Task: estimate the r²SCAN+rVV10 result for amorphous Si-Al-O-N (cation ratio Si:Al = 90:10, N/(N+O) = 0.2) (remark: a learned potential made the glass; this method failed its lab check; its conductivities tend to be low).
Answer: Allen-Feldman thermal conductivity at 300 K 1.02 W/(m K) and thermal diffusivity at 300 K 0.551 mm²/s

Q: What does r²SCAN+rVV10 give for amorphous Al62Hf24Sc14 oxide (remark: a learned potential made the glass; this method failed its lab check; its conductivities tend to be low)?
A: The Allen-Feldman thermal conductivity at 300 K is 1.07 W/(m K) and the thermal diffusivity at 300 K is 0.426 mm²/s.

Task: estimate the r²SCAN+rVV10 result for amorphous tin indium oxide (Sn0.63In0.37O1.815) (remark: a learned potential made the glass; this method failed its lab check; its conductivities tend to be low).
Answer: Allen-Feldman thermal conductivity at 300 K 0.813 W/(m K) and thermal diffusivity at 300 K 0.328 mm²/s

Q: What does r²SCAN+rVV10 give for amorphous Hf0.62Nb0.23Sc0.1Zr0.05Ox (remark: a learned potential made the glass; this method failed its lab check; its conductivities tend to be low)?
A: The Allen-Feldman thermal conductivity at 300 K is 0.836 W/(m K) and the thermal diffusivity at 300 K is 0.339 mm²/s.

Q: What does r²SCAN+rVV10 give for amorphous Ge–Sb–Se (20 at.% Ge, 12 at.% Sb and 68 at.% Se) (remark: a learned potential made the glass; this method failed its lab check; its conductivities tend to be low)?
A: The Allen-Feldman thermal conductivity at 300 K is 0.141 W/(m K) and the thermal diffusivity at 300 K is 0.110 mm²/s.

Task: estimate the r²SCAN+rVV10 result for amorphous Zn0.66Al0.34Ox (remark: a learned potential made the glass; this method failed its lab check; its conductivities tend to be low).
Answer: Allen-Feldman thermal conductivity at 300 K 0.782 W/(m K) and thermal diffusivity at 300 K 0.305 mm²/s

Q: What does r²SCAN+rVV10 give for amorphous Ge–As–Te–Se (50 at.% Ge, 14 at.% As, 26 at.% Te and 10 at.% Se) (remark: a learned potential made the glass; this method failed its lab check; its conductivities tend to be low)?
A: The Allen-Feldman thermal conductivity at 300 K is 0.187 W/(m K) and the thermal diffusivity at 300 K is 0.132 mm²/s.

Q: What does r²SCAN+rVV10 give for amorphous Ge–As–Te–Se (28 at.% Ge, 31 at.% As, 16 at.% Te and 25 at.% Se) (remark: a learned potential made the glass; this method failed its lab check; its conductivities tend to be low)?
A: The Allen-Feldman thermal conductivity at 300 K is 0.150 W/(m K) and the thermal diffusivity at 300 K is 0.110 mm²/s.

Task: estimate the r²SCAN+rVV10 result for amorphous Si55Al45 oxynitride with 38% N (remark: a learned potential made the glass; this method failed its lab check; its conductivities tend to be low).
Answer: Allen-Feldman thermal conductivity at 300 K 1.26 W/(m K) and thermal diffusivity at 300 K 0.584 mm²/s

Q: What does r²SCAN+rVV10 give for amorphous Ag–As–S (11 at.% Ag, 31 at.% As and 58 at.% S) (remark: a learned potential made the glass; this method failed its lab check; its conductivities tend to be low)?
A: The Allen-Feldman thermal conductivity at 300 K is 0.199 W/(m K) and the thermal diffusivity at 300 K is 0.126 mm²/s.

Task: estimate the r²SCAN+rVV10 result for amorphous Ge–Si–Se (29 at.% Ge, 35 at.% Si and 36 at.% Se) (remark: a learned potential made the glass; this method failed its lab check; its conductivities tend to be low).
Answer: Allen-Feldman thermal conductivity at 300 K 0.243 W/(m K) and thermal diffusivity at 300 K 0.163 mm²/s

Task: estimate the r²SCAN+rVV10 result for amorphous indium gallium aluminum oxide (Ga/(In+Ga+Al) = 0.21, Al/(In+Ga+Al) = 0.1) (remark: a learned potential made the glass; this method failed its lab check; its conductivities tend to be low).
Answer: Allen-Feldman thermal conductivity at 300 K 0.760 W/(m K) and thermal diffusivity at 300 K 0.308 mm²/s

Q: What does r²SCAN+rVV10 give for amorphous TaSiOx (Ta:Si = 90:10) (remark: a learned potential made the glass; this method failed its lab check; its conductivities tend to be low)?
A: The Allen-Feldman thermal conductivity at 300 K is 0.661 W/(m K) and the thermal diffusivity at 300 K is 0.315 mm²/s.

Q: What does r²SCAN+rVV10 give for amorphous Hf60Sc30Al10 oxynitride with 31% N (remark: a learned potential made the glass; this method failed its lab check; its conductivities tend to be low)?
A: The Allen-Feldman thermal conductivity at 300 K is 0.822 W/(m K) and the thermal diffusivity at 300 K is 0.332 mm²/s.

Task: estimate the r²SCAN+rVV10 result for amorphous Si80Zn12P8 oxide (remark: a learned potential made the glass; the cells have voids; this method failed its lab check; its conductivities tend to be low).
Answer: Allen-Feldman thermal conductivity at 300 K 0.797 W/(m K) and thermal diffusivity at 300 K 0.474 mm²/s

Task: estimate the r²SCAN+rVV10 result for amorphous As16Se78Te6 (remark: a learned potential made the glass; this method failed its lab check; its conductivities tend to be low).
Answer: Allen-Feldman thermal conductivity at 300 K 0.134 W/(m K) and thermal diffusivity at 300 K 0.103 mm²/s